At the r2SCAN level, TiNb in Pm-3m, #221 shows a total magnetic moment per atom of 0.00 μ_B/atom. At the r2SCAN level, Ca₂CuIn in P-3m1, #164 shows a total magnetic moment per atom of 0.00 μ_B/atom.